Calculated properties

Al7P4As2Sb (P1), on the lattice of Ga7P4As2Sb; r²SCAN; computed minimum direct band gap: 0.961 eV
tetragonal K2SnBr6 (P4/mnc), -1.2% biaxial strain in the (001) plane; PBE0@PBE; computed minimum direct band gap: 3.353 eV
PtCu3 (R-3m); MS2; electronic DOS in a window of about ±0.2 eV centered on the Fermi energy: 0.331 states/eV per atom; Fermi velocity averaged over the Fermi surface: 8.743 10⁵ m/s
TiSiC2 (P3m1); PET-OMat-S (machine-learned potential) (remark: without LO-TO splitting); highest-frequency Γ mode without LO–TO splitting: 728 cm-1
Hf4TiCN4 (R3m), -3% biaxial strain in the (10-10) plane; PBE; electronic DOS in a window of about ±0.2 eV centered on the Fermi energy: 0.269 states/eV per atom; strain energy per atom: 34.90 meV atom⁻¹; mean biaxial stress (tension positive): -16.96 GPa
HfPt2SSe5, freestanding sheet, +2% uniaxial strain along a shortest lattice vector, other dimensions held; PBE (remark: doubtful); E_vac − E_CBM: 4.8 eV
Al3Au (Pm-3m); r²SCAN; electronic DOS in a window of about ±0.2 eV centered on the Fermi energy: 0.346 states/eV per atom; Fermi velocity averaged over the Fermi surface: 12.88 10⁵ m/s
HfV5N6 (P-6m2); PBEsol; electronic DOS in a window of about ±0.4 eV centered on the Fermi energy: 0.413 states/eV per atom; GH: 199.2 GPa; E_Hill: 497.7 GPa; c11: 597.2 GPa; c12: 189.1 GPa; c13: 174.7 GPa
SrCa4Ni17As8 (Amm2); PBE; largest local magnetic moment (spin contribution): 0.000 Bohr magnetons
LaY3Pt4Bi4 (Cm), +1.2% biaxial strain in the (001) plane; PBEsol; volume: 25 A^3/atom
Al2NP (R3m), -0.8% uniaxial strain along [1-100]; r²SCAN; unit-cell parameter c: 17.39 Å; mass per unit volume: 2.746 g/cm³; mean nearest-neighbor separation: 2.022 Å; minimum first-shell distance around Al: 1.897 Å; distance from Al to its farthest first-shell neighbor: 2.068 Å; mean transverse strain ε_trans: 0.191 %
GeZrSnS6 (P3m1), on the lattice of HfZrSnS6; rev-vdW-DF2; electronic DOS in a window of about ±0.2 eV centered on the Fermi energy: 0.525 states/eV per atom
cubic perovskite calcium hafnate (Pm-3m); PBEsol; volume: 13 A^3/atom
HfSSe (P3m1); rev-vdW-DF2; volume: 23 A^3/atom
half-Heusler yttrium palladium bismuthide (F-43m), +3% uniaxial strain along [110], other dimensions held; PBE; strain energy per atom: 7.965 meV atom⁻¹; σ (uniaxial, tension positive): 3.591 GPa
rutile titanium dioxide, +4.5% shear strain between [001] and [100]; PBE (remark: doubtful); conduction-band effective mass: 0.86 m0 [measured: unstrained TiO2 (anatase, I41/amd): electron mass = 1 m_e (single crystal)]